Calculated properties

CeBr2 (space group P63/mmc, no. 194) | r²SCAN+rVV10 | volume: 32.9 Å³/atom
Sr8Y3Cu8BeNb4O32 (space group P1, no. 1) | r²SCAN+U | volume: 12.2 Å³/atom
LuBiS3 (space group Pnma, no. 62) | r2SCAN meta-GGA | volume: 23.1 Å³/atom
TlPdSe (space group Pnma, no. 62) | r2SCAN meta-GGA | volume: 27.3 Å³/atom
Mn6AlSi (space group P4/mmm, no. 123) | r2SCAN meta-GGA | volume: 12.7 Å³/atom
Co3GaSnS2 (space group R-3m, no. 166) | r²SCAN+rVV10 | volume: 14.4 Å³/atom
Tb16WP15 (space group Im-3m, no. 229) | r2SCAN meta-GGA | volume: 23.3 Å³/atom
FeBe8Si7As12P4 (space group P1) | r2SCAN meta-GGA | volume: 18.4 Å³/atom